bare monoclinic HfO2(-111), one impact of a neutral 15 eV Ar atom, incident along the normal, on a line that passes 0.80 Å from O 1.2 Å below the top and 1.59 Å from Hf 1.2 Å below the top, slab at 0 K, at the moment of the greatest force on the projectile | r2SCAN molecular dynamics (remark: one trajectory, not a mean) | F_net on the projectile 19.5 eV/Å | rNN(projectile–Hf) 1.94 Å | instantaneous penetration depth of the projectile from the topmost host atom (negative above it) 0.04 Å
adsorbate-free W(110), one impact of a neutral 50 eV Ar atom, incident along the normal, on a line that passes 0.87 Å from W at the top and 0.84 Å from W 2.1 Å below the top, slab at 0 K, at the moment of the greatest force on the projectile | r2SCAN molecular dynamics (remark: one trajectory, not a mean) | F_net on the projectile 101.5 eV/Å | rNN(projectile–W) 1.44 Å | instantaneous penetration depth of the projectile from the topmost host atom (negative above it) -0.98 Å | projectile kinetic energy Ek 17.08 eV
bare Pt(111), one impact of a neutral 6.8 eV Xe atom, incident at 45° from the normal, on a line that passes 0.44 Å from Pt at the top and 1.89 Å from Pt at the top, slab at 0 K, at the moment of the greatest force on the projectile | r2SCAN molecular dynamics (remark: one trajectory, not a mean) | F_net on the projectile 9.7 eV/Å | rNN(projectile–Pt) 2.21 Å | instantaneous penetration depth of the projectile from the topmost host atom (negative above it) -1.82 Å | projectile kinetic energy Ek 3.01 eV
F/Si(100)-(2×1) (two F per dimer, one on each atom), one impact of a neutral 25 eV Ar atom, incident along the normal, aimed at a point 0.1 Å from the highest atom, which is F, on a line that passes 0.11 Å from F 1.5 Å above the top and 0.60 Å from Si at the top, slab at 0 K, at the moment of the greatest force on the projectile | r2SCAN molecular dynamics (remark: one trajectory, not a mean) | F_net on the projectile 32.2 eV/Å | rNN(projectile–F) 1.52 Å | instantaneous penetration depth of the projectile from the topmost host atom (negative above it) -2.70 Å | projectile kinetic energy Ek 7.23 eV